Computed values

Crystal	Symmetry	Method	Result
Y3Ni6Ga2	Im-3m	r2SCAN	ΔH_f -0.52 eV atom⁻¹
RbAu3Ga2	Pnma	r2SCAN	bulk elastic modulus 67 GPa